r²SCAN predicts that CuScS2 (P3m1) has a formation enthalpy of -1.50 eV/atom.
r²SCAN gives Al3O7V (#160) a formation enthalpy of -3.00 eV/atom.
r²SCAN gives InSbTe2 (#141) a formation enthalpy of -0.19 eV/atom.
r²SCAN gives AlOs2Ti (#225) a formation enthalpy of -0.66 eV/atom.
r2SCAN+rVV10 predicts that Cr2Mn2Te5 (#166) has a formation enthalpy of -0.45 eV/atom.
r2SCAN+rVV10 gives TlGaAs2 (I-42d) a formation enthalpy of -0.17 eV/atom.
r²SCAN predicts that B4HoNi (#139) has a formation enthalpy of -0.64 eV/atom.
r²SCAN gives PbHfO3 (R3c) a formation enthalpy of -2.76 eV/atom.
r²SCAN predicts that IrSiSr (#129) has a formation enthalpy of -0.82 eV/atom.
r²SCAN gives M′-neodymium orthotantalate a formation enthalpy of -3.50 eV/atom.
r²SCAN predicts that HfZrSn (I4/mmm) has a formation enthalpy of -0.45 eV/atom.
HSE gives Al2O7Sb2Tl2 (#164) a formation enthalpy of -1.86 eV/atom.
r²SCAN predicts that CIn2N2O2 (#164) has a formation enthalpy of -0.83 eV/atom.
r2SCAN+rVV10 predicts that Al3F13In2K2 (#2) has a formation enthalpy of -3.36 eV/atom.
r2SCAN+rVV10 gives ClO4PbRe (#8) a formation enthalpy of -1.66 eV/atom.
r2SCAN+rVV10 gives ordered BiI0.5Br0.5 (#12) a formation enthalpy of -0.42 eV/atom.